CH₃CH(CH₃)CH₃* → CH₃C(CH₃)CH₃* + H* on Ru(0001) by harmonic transition-state theory on RPBE//rev-vdW-DF2 (remark: the reactant is unbound in this method, so this means little) -> log10 of the forward rate constant in s⁻¹ at 200 °C 0.5, log10 of the forward rate constant in s⁻¹ at 300 °C 2.6, log10 of the forward rate constant in s⁻¹ at 400 °C 4.1
reaction Mo(PF3)6* → Mo(PF3)5* + PF3* on Si-terminated tetragonal MoSi2(112) precovered with 15.7 Si per nm², periodic surface cell of 1.65 square nanometres by harmonic transition-state theory on optB88-vdW//rev-vdW-DF2 (remark: the same calculation in rev-vdW-DF2 missed its lab check on clean surfaces' barriers; the surface itself rearranges; the layer rearranges into a lower form than its reference; the search may have missed a lower arrangement of the layer; the layer is metastable) -> log10 of the forward rate constant in s⁻¹ at 200 °C 4.0, log10 of the forward rate constant in s⁻¹ at 300 °C 5.6, log10 of the forward rate constant in s⁻¹ at 400 °C 6.8, log10(k_rev/s⁻¹) at 300 °C, per site at unit coverages -1.7, log10 of the reactive sticking coefficient at 300 °C -0.3
reaction Ir(Me-amd)(CO)* → Ir(Me-amd)* + CO* on Al/Ir-terminated IrAl(110), Me-amd: N,N'-dimethylacetamidinate by harmonic transition-state theory on r2SCAN+rVV10//rev-vdW-DF2 (remark: the same calculation in rev-vdW-DF2 missed its lab check on barriers) -> log10 of the forward rate constant in s⁻¹ at 200 °C 1.0, log10 of the forward rate constant in s⁻¹ at 300 °C 3.1, log10 of the forward rate constant in s⁻¹ at 400 °C 4.6, log10(k_rev/s⁻¹) at 300 °C, per site at unit coverages 5.5
the reaction Si2Cl6* → SiCl2SiCl3* + Cl* on Si-terminated TiSi(210) (axes b < c < a) by harmonic transition-state theory on r2SCAN+rVV10//rev-vdW-DF2 (remark: the same calculation in rev-vdW-DF2 missed its lab check on barriers; DFT didn't follow the whole path; the saddle is mainly another motion than the bond's breaking) -> log10 of the forward rate constant in s⁻¹ at 200 °C 10.5, log10 of the forward rate constant in s⁻¹ at 300 °C 10.8, log10 of the forward rate constant in s⁻¹ at 400 °C 11.0, log10(k_rev/s⁻¹) at 300 °C, per site at unit coverages -4.4, log10 of the reactive sticking coefficient at 300 °C 0.0
NHN* → NH* + N* on TiN(100) (N/Ti-terminated) by harmonic transition-state theory on rev-vdW-DF2 (remark: this method missed its lab check on barriers; a much lower path may exist) -> log10 of the forward rate constant in s⁻¹ at 200 °C -6.3, log10 of the forward rate constant in s⁻¹ at 300 °C -2.9, log10 of the forward rate constant in s⁻¹ at 400 °C -0.5, log10(k_rev/s⁻¹) at 300 °C, per site at unit coverages 1.5
the reaction cyclo[C(CH2CH3)(SiI)CHCHCHCH]* → cyclo[C(CH2CH3)(Si)CHCHCHCH]* + I* on Ni-terminated δ-Ni2Si(100) (axes b < a < c) by harmonic transition-state theory on r2SCAN+rVV10//rev-vdW-DF2 (remark: the same calculation in rev-vdW-DF2 missed its lab check on barriers) -> log10 of the forward rate constant in s⁻¹ at 200 °C 11.0, log10 of the forward rate constant in s⁻¹ at 300 °C 11.4, log10 of the forward rate constant in s⁻¹ at 400 °C 11.6, log10(k_rev/s⁻¹) at 300 °C, per site at unit coverages 1.5
CH₃OH* → CH₂OH* + H* on Ni(111) by harmonic transition-state theory on rev-vdW-DF2 (remark: this method missed its lab check on barriers) -> log10 of the forward rate constant in s⁻¹ at 200 °C 5.7, log10 of the forward rate constant in s⁻¹ at 300 °C 6.9, log10 of the forward rate constant in s⁻¹ at 400 °C 7.7, log10(k_rev/s⁻¹) at 300 °C, per site at unit coverages 7.2, log10 of the reactive sticking coefficient at 300 °C -4.4
PF₂(ads) → PF(ads) + F(ads) on CoAl(110) with mixed Al/Co termination by harmonic transition-state theory on RPBE//rev-vdW-DF2 -> log10 of the forward rate constant in s⁻¹ at 200 °C 9.4, log10 of the forward rate constant in s⁻¹ at 300 °C 9.9, log10 of the forward rate constant in s⁻¹ at 400 °C 10.4, log10(k_rev/s⁻¹) at 300 °C, per site at unit coverages 10.6
CH₃N(C)CHCN(CH)CH₃* → CH₃N(C)CHCN(C)CH₃* + H* on Co(0001) by harmonic transition-state theory on optB88-vdW//rev-vdW-DF2 (remark: the same calculation in rev-vdW-DF2 missed its lab check on barriers) -> log10 of the forward rate constant in s⁻¹ at 200 °C 11.2, log10 of the forward rate constant in s⁻¹ at 300 °C 11.6, log10 of the forward rate constant in s⁻¹ at 400 °C 11.9, log10(k_rev/s⁻¹) at 300 °C, per site at unit coverages 8.2
conversion of the ring species cyclo[CCCH₂CHCHCHCH₂CH]* to cyclo[CCCH₂CHCHCCH₂CH]* with release of H* onto Rh(211) by harmonic transition-state theory on rev-vdW-DF2 (remark: this method missed its lab check on barriers) -> log10 of the forward rate constant in s⁻¹ at 200 °C 4.5, log10 of the forward rate constant in s⁻¹ at 300 °C 6.0, log10 of the forward rate constant in s⁻¹ at 400 °C 7.0, log10(k_rev/s⁻¹) at 300 °C, per site at unit coverages 7.3
SiH₂I₂(ads) → SiHI₂(ads) + H(ads) on CoSi(100) with mixed Co/Si termination by harmonic transition-state theory on r2SCAN+rVV10//rev-vdW-DF2 (remark: the same calculation in rev-vdW-DF2 missed its lab check on barriers; an adsorbate has partly split; it probably has a faster way to split; an earlier saddle may be higher; the slab's lower magnetic state isn't used) -> log10 of the forward rate constant in s⁻¹ at 200 °C 5.3, log10 of the forward rate constant in s⁻¹ at 300 °C 6.7, log10 of the forward rate constant in s⁻¹ at 400 °C 7.6
CCCCC* → CCC* + C2* on Ir(211) by harmonic transition-state theory on r2SCAN+rVV10//rev-vdW-DF2 (remark: the same calculation in rev-vdW-DF2 missed its lab check on barriers) -> log10 of the forward rate constant in s⁻¹ at 200 °C 1.4, log10 of the forward rate constant in s⁻¹ at 300 °C 3.4, log10 of the forward rate constant in s⁻¹ at 400 °C 4.8, log10(k_rev/s⁻¹) at 300 °C, per site at unit coverages -4.4
rearrangement of adsorbed Ta(NH₂)Cl₄ to adsorbed Ta(HCl)(NH)Cl₃ on the N-terminated (101̄1) surface of ε-TaN by harmonic transition-state theory on RPBE//rev-vdW-DF2 (remark: a bond is so stretched that an adsorbate may be little more than its pieces; the barrier may be far too high, as the path may not begin at the reactant's lowest pose) -> log10 of the forward rate constant in s⁻¹ at 200 °C 0.6, log10 of the forward rate constant in s⁻¹ at 300 °C 2.9, log10 of the forward rate constant in s⁻¹ at 400 °C 4.5
reaction Al(CH3)2(Cp)* → Al(CH3)(Cp)* + CH3* on Al/Sc-terminated Al3Sc(111) by harmonic transition-state theory on rev-vdW-DF2 (remark: this method missed its lab check on barriers) -> log10 of the forward rate constant in s⁻¹ at 200 °C 7.6, log10 of the forward rate constant in s⁻¹ at 300 °C 8.4, log10 of the forward rate constant in s⁻¹ at 400 °C 9.0, log10(k_rev/s⁻¹) at 300 °C, per site at unit coverages 8.0, log10 of the reactive sticking coefficient at 300 °C 0.0
the reaction Al(iPr-amd)* → Al* + iPr-amd* on Al/Ni-terminated NiAl(110), iPr-amd: N,N'-diisopropylacetamidinate by harmonic transition-state theory on RPBE//rev-vdW-DF2 -> log10 of the forward rate constant in s⁻¹ at 200 °C -20.2, log10 of the forward rate constant in s⁻¹ at 300 °C -14.7, log10 of the forward rate constant in s⁻¹ at 400 °C -10.8, log10(k_rev/s⁻¹) at 300 °C, per site at unit coverages 4.3
the reaction Al(CH3CH(CH2)CH3)(CH3CH(CH3)O)* → Al(CH3CH(CH3)O)* + CH3CH(CH2)CH3* on Al-terminated γ-TiAl(110) by harmonic transition-state theory on optB88-vdW//rev-vdW-DF2 (remark: the same calculation in rev-vdW-DF2 missed its lab check on barriers) -> log10 of the forward rate constant in s⁻¹ at 200 °C 2.3, log10 of the forward rate constant in s⁻¹ at 300 °C 4.1, log10 of the forward rate constant in s⁻¹ at 400 °C 5.4, log10(k_rev/s⁻¹) at 300 °C, per site at unit coverages 11.0